DFT results

vdW-DF-cx predicts that a sheet of gamma-InSe [R3m] (2 layers) has an energy of cleavage of 0.30 J m⁻².
GGA-PBEsol gives rock-salt calcium telluride (001) [Fm-3m, cubic] (film thickness 12.6 Å) an ionization potential of 4.70 eV.
GGA-PBE predicts that HgCdSeTe [R3m] has a calculated band gap E_g of 0.00 eV.
GGA-PBE predicts that TiMg2GeO6 [R3, rhombohedral] has a density of 4.268 g/cm³, a mean nearest-neighbour (NN) spacing of 1.917 Å, a lattice parameter a of 5.064 Å, a cell parameter along the c axis of 13.94 Å, a Ti–neighbour distance averaged over the 3 closest atoms of 1.895 Å and a Ge–neighbour distance averaged over the 3 closest atoms of 1.868 Å.
GGA-PBE gives a neutral Zn vacancy in Pt2AgZn [Pmmm] (under +1% of biaxial strain in the (100) plane ({100} on the underlying tetragonal axes), 32-atom cell, from the pure elements) (remark: doubtful: it includes the strain energy of another functional's geometry) an E_f of 2.80 eV.
HSE predicts that a neutral F vacancy (site 4 of 4) in Mg3CdF8 [P2/m] (24-atom cell) has a calculated widest DOS gap near the Fermi level E_F of 5.033 eV and a calculated HOMO-LUMO energy gap ΔE_HL of 0.000 eV.
LDA gives wurtzite aluminum nitride (10-10) [P63mc, hexagonal] (film thickness 8.1 Å) an ionization potential of 5.92 eV. Experimentally, AlN (P63mc) has an ionisation energy of 9.5 eV (air-exposed epitaxial film, unchanged after sputter and anneal, synchrotron ARUPS).
SevenNet-0 (machine-learned potential) predicts that Cl substituting for O (next to 1 Nb and 2 Ta) in TaNbO5 [Pmc21] (1 in 20) has a substitution energy of 2.32 eV.
r²SCAN+rVV10 gives a sheet of Pt2SSe3 [Pm] (2 layers) (remark: doubtful) an electron affinity χ of 4.50 eV.
GGA-PBE gives P substituting for Se (site 2 of 4) in TaMoSe4 [P-3m1] (1 in 24) a N(E) within ~0.4 eV of E_F of 0.348 states/eV per atom.
SevenNet-l3i5+D3(BJ) (machine-learned potential) gives TaTi2ScO8 [I-4, tetragonal] a formation energy of -3.08 eV atom⁻¹.
GGA-PBE gives the (100) surface of Ta2WMo2 [C2/m] (13.1 Å film) a mean nearest-neighbour (NN) spacing of 2.664 Å, a z_max − z_min of the slab's atomic positions of 11.42 Å and a shortest nearest-neighbor distance of 2.555 Å.
PBE0@PBE predicts that an ultrathin sheet of HfSSe [R3m, rhombohedral] (N = 4 layers) has a calculated band gap E_g of 1.57 eV.
rev-vdW-DF2 gives the (11-20) surface of MoP [P-6m2] (9.6 Å film) a N(E) within ~0.2 eV of E_F of 0.905 states/eV per atom.
GGA-PBEsol gives a substitutional cesium impurity at the barium site (Cs_{Ba}) in RuZrBa2O6 [P4/mmm, tetragonal] (1 in every 8 substituted) a N(E) within ~0.4 eV of E_F of 0.419 states/eV per atom, a degree of spin polarisation around E_F of 0.20 % and a largest atomic spin magnetic moment of 0.436 μ_B.
GGA-PBEsol predicts that In4AuCo7 [P2/m, monoclinic] has a N(E) within ~0.4 eV of E_F of 1.174 states/eV per atom, a degree of spin polarisation around E_F of -56.09 % and a largest atomic spin magnetic moment of 1.916 μ_B.